Computed values

dissociative electron capture by P(SiH$_{3}$)$_{3}$ in the gas phase giving P(SiH$_{3}$)$_{2}$ + SiH$_{3}$⁻ by ωB97M-V//ωB97X-D3(BJ) (remark: not checked against measurements) => thermochemical onset at 0 K 1.74 eV
B-niobium(V) oxide, F substituting for O, on the 8f site with 2 Nb neighbours at a mean 1.94 Å by DD-RSH-CAM (remark: this method missed its lab check on levels) => E$_{ZPL}$ (hole capture, initial charge 0) 4.27 eV, relaxation energy for hole capture in charge state 0 1.01 eV, mean energy of the phonons coupled to hole capture by a centre of charge 0 91 meV, lower-bound estimate of the Huang–Rhys parameter S for hole trapping in charge state 0 11.1, classical NMP hole-capture barrier (initial charge state 0) 2.64 eV, luminescence band maximum for radiative capture of a hole by the defect with charge 0 3.26 eV
interstitial F atom at the (211) twin interface of WSi$_{2}$ (C11b), one solute atom per 0.85 nm² by DFT-PBEsol (remark: not checked against measurements) => effect of solute on work of separation, per solute atom, Rice-Wang (positive = cohesion-enhancing, negative = embrittling), ground-state solute site on either fracture surface -3.70 eV
zinc-blende GeSi, Nb substituting for Ge by DFT-HSE06 (remark: less sure for a partly filled d or f shell; a charge may not be stable) => (+/0) thermodynamic transition level above the valence band edge 0.14 eV, donor ionization energy (+/0) 0.95 eV, acceptor ionization energy (0/-) 0.37 eV, (0/-) thermodynamic transition level below the conduction band edge 0.73 eV
clean Ru(0001) surface, reaction C4H9S* → C4H8 + SH* at a full inhibitor layer of butanethiol (bound by BuSH → C4H9S* + ½ H2; 5.7 per nm²), 1.57 nm² cell by transition-state theory on optB88-vdW//r2SCAN+rVV10 (remark: r2SCAN+rVV10 missed its lab check on layers' densities and losses; a lower path may exist; the loss may only thin the layer; the product isn't quite the equation's; with estimated vibrations) => log10 of net reaction events per site per second at 150 °C, disregarding competing reactions -5.0, log10 of net reaction events per site per second at 250 °C, disregarding competing reactions -1.6, log10 of net reaction events per site per second at 350 °C, disregarding competing reactions 0.8, log10 of net reaction events per site per second at 450 °C, disregarding competing reactions 2.5
4H-SiC (P63mc) with N on 0.781% of the C sites (3.8×10²⁰ cm⁻³), periodic array of neutral dopants, site beside 4 Si (hexagonal), at the undoped r2SCAN lattice, site symmetry 3m, no spin-orbit coupling by TASK on r2SCAN geometries (remark: not checked against measurements; another form is close in energy, and other methods may prefer it) => doping-induced shift of the lowest level of the split conduction band edge -0.060 eV, spectral weight of the lowest level formed by splitting of the conduction band edge E$_{c}$ 30 %, shift of the second-lowest split CBM level upon doping -0.017 eV, spectral weight of the second-lowest sublevel of the split CBM 66 %
MgCp2 adsorbed on chlorinated monoclinic HfO2(-111), with 2.3 terminal Cl and 6.9 bridging Cl per nm², coverage 0.76 per nm², intact by rev-vdW-DF2//r2SCAN+rVV10 (remark: not checked against measurements) => adsorption energy E$_{ads}$ (negative = exothermic) -0.46 eV
Hf$_{0.5}$Zr$_{0.5}$O$_{2}$ (Pca2₁) doped with Ge at 9.38% of the cation sublattice, stress-free, one quasi-random Zr15Hf14Ge3O64 cell by DFT-HSE06 (remark: not checked against measurements; the polar phase is strongly distorted) => cell length a 5.318 angstrom, lattice constant b 5.001 angstrom, unit-cell edge c 5.057 angstrom
substitutional Ag at the Ni site 1.7 Å below the Ni/Si-terminated NiSi(111) surface, axes b < a < c by RPBE on rescaled rev-vdW-DF2 geometries (remark: the same calculation in rev-vdW-DF2 missed its lab check on pure metals; metastable, as the impurity lies lower away from the site) => Ag-on-Ni substitutional formation energy E$_{form}$ with chemical potentials from the elemental solids (Ni ferromagnetic) 2.09 eV, energy of the impurity at this site relative to the same kind of site 4.0 Å deep (negative means more stable here) -0.25 eV
the gas-phase reaction AlF2Cl → AlFCl + F by a collision-limit estimate on ωB97M-V//PBE0-D3(BJ) (remark: not checked against measurements) => log10 of an upper bound on the high-pressure rate constant in s⁻¹ at 200 °C -53.5, log10 of an upper bound on the high-pressure rate constant in s⁻¹ at 300 °C -41.2, log10 of an upper bound on the high-pressure rate constant in s⁻¹ at 400 °C -32.5
ferroelectric ZrO$_{2}$ (space group Pca2_1) with yttrium on 12.5% of the cation sites filling contiguous a-normal cation layers in succession and compensated by vacancies on 3.12% of the oxygen sites, stress-free, Zr28Y4O62 cell by r2SCAN+rVV10 (remark: the polar phase is strongly distorted) => mean net Bader charge of Y 2.25 e, mean net Bader charge of Zr 2.69 e, mean net Bader charge of O -1.36 e
wurtzite-type Al$_{0.75}$Sc$_{0.25}$N with indium substituted on 8.33% of the cation sites, stress-free, one quasi-random Al32Sc12In4N48 cell by DFT-r2SCAN (remark: not checked against measurements) => cell length a 3.254 angstrom, unit-cell edge c 5.090 angstrom
CF$_{3}$⁺ formation from gas-phase CF$_{3}$Br (e⁻ + CF$_{3}$Br → CF$_{3}$⁺ + Br + 2e⁻) by r2SCAN-D4//ωB97X-D3(BJ) => thermochemical onset at 0 K 12.03 eV
removal of one chlorine atom from an isolated GeCl$_{2}$Br$_{2}$ molecule to leave GeClBr$_{2}$ by ωB97M-V//ωB97X-D3(BJ) (remark: not checked against measurements) => dissociation energy at 0 K 3.68 eV
reaction Rh(acac)* → Rh* + acac* on Rh(211), acac: acetylacetonate by harmonic transition-state theory on RPBE//rev-vdW-DF2 => log10 of the forward rate coefficient in s⁻¹ at 200 °C 6.6, log10 of the forward rate coefficient in s⁻¹ at 300 °C 7.7, log10 of the forward rate coefficient in s⁻¹ at 400 °C 8.5, log10 k$_{b}$ (s⁻¹ per site, unit coverages) at 300 °C 6.8
ion-pair production in the gas phase (e + TaF$_{5}$(OH$_{2}$) → TaF$_{4}$(OH$_{2}$)⁺ + F⁻ + e) by r2SCAN-D4//ωB97X-D3(BJ) (remark: not checked against measurements) => thermochemical onset at 0 K 9.56 eV
metal-ferroelectric-metal stack of (001)-oriented Pca2_1 ZrO$_{2}$ and Co-terminated CoSi$_{2}$(001) at zero bias, 8 cation planes thick, fluorite-type CoSi2 strained to fit the film, abrupt single-domain model, polarization counted from cubic fluorite, at the interface that the polarization points away from by r2SCAN+rVV10 (remark: not checked against measurements) => surface density of contacts between the film's O and the electrode's Co 15.0 per nm², smallest interatomic separation between film-side O and electrode-side Co 2.02 angstrom, mean interfacial bond length between film O and electrode Co 2.03 angstrom, surface density of contacts between the film's Zr and the electrode's Co 22.5 per nm², smallest interatomic separation between film-side Zr and electrode-side Co 3.23 angstrom, mean interfacial bond length between film Zr and electrode Co 3.45 angstrom
the reaction Al(Me-amd)Cl* → AlCl* + Me-amd* on Al/Ir-terminated IrAl(110), Me-amd: N,N'-dimethylacetamidinate by RPBE//rev-vdW-DF2 => forward barrier E$_{a}$,fwd, referenced to the adsorbed reactant 0.25 eV
reaction Ti(N(CH3)2)2Cl2* + H* → Ti(N(CH3)2)Cl2* + HN(CH3)2* on N/Ti-terminated TiN(100) by r2SCAN+rVV10//rev-vdW-DF2 (remark: this method puts whole depositions too far uphill) => reaction energy for separately adsorbed reactants and products 0.75 eV
Be–Xe pair (neutral atoms, isolated), lowest electronic state found, classical scattering by the repulsive part of the potential, by centre-of-mass energy by scalar-relativistic MP2 (remark: not checked against measurements; less sure, as one determinant describes the pair poorly) => momentum transfer cross-section σ$_{mt}$ at a collision energy of 1000 eV 0.640 Å², momentum transfer cross-section σ$_{mt}$ at a collision energy of 3000 eV 0.259 Å²
otherwise H-covered 4H-SiC(0001) with bilayer steps, reaction H(g) + Cl* → HCl(g) (abstraction by a radical) at a surface C atom at a step's edge, a neighbouring C bears H, 2.62 nm² cell by HSE06-D3(BJ)//r2SCAN+rVV10 (remark: not checked against measurements) => adsorption energy before reaction (negative if bound) -0.02 eV, reaction energy ΔE, separated reactants → separated products -1.24 eV, product-complex energy relative to the separated reactants (products adsorbed, not yet desorbed) -1.44 eV, E$_{des}$ of the gaseous product 0.20 eV
gas-phase abstraction reaction of SiCl$_{4}$ with SiH$_{3}$ to give SiCl$_{3}$ and SiH$_{3}$Cl by ωB97M-V//ωB97X-D3(BJ) => κ$_{Eck}$ at 100 °C for the highest-lying TS 1.1, κ$_{Eck}$ at 200 °C for the highest-lying TS 1.1, κ$_{Eck}$ at 300 °C for the highest-lying TS 1.1, κ$_{Eck}$ at 400 °C for the highest-lying TS 1
RhAl [Pm-3m], free-standing 1.05 nm thick (110) film, 5 atomic layers, with 8 F atoms/nm² adsorbed in an ordered layer on the top face, 300 K, current along [001] by PBEsol on rescaled r2SCAN geometries (remark: not checked against measurements) => width-normalised ballistic conductance for a chemical potential shift of -0.2 eV 9.73 G₀/nm, width-normalised ballistic conductance for a chemical potential shift of -0.1 eV 8.91 G₀/nm, width-normalised ballistic conductance for a chemical potential shift of +0.1 eV 6.90 G₀/nm, width-normalised ballistic conductance for a chemical potential shift of +0.2 eV 6.55 G₀/nm
a-SiOₓ with x = 1.5 and one extra Ca atom, charge +2, mean over cells' lowest sites by DFT-r2SCAN (remark: this method missed its lab check; the glass is a bond-switching model) => distance between Ca and the closest atom 2.38 angstrom